Within r2SCAN, As at the Mo Σ3 (112) symmetric tilt GB with [1-10] tilt axis (bcc) (most compressed Mo substitutional site, solute coverage 1/0.73 nm⁻²) (remark: this method missed its lab check) is found to have an energy change on moving the solute from a substitutional site in bulk Mo to the segregation site of -0.01 eV.
Within r2SCAN, Mg at the Mo(110)/TaN(0001) coincidence interface with N-terminated WC-type TaN (substitutional at the Mo site under greatest compression, 1.05 nm² per solute, 15:14 supercell matching, rotation 0.4°, in-plane strain in TaN of 1.4% and -0.7%) (remark: not checked against measurements; an idealized interface, with no sites tried inside the TaN) is found to have an energy change on moving the solute from a substitutional site in bulk Mo to the segregation site of -0.67 eV.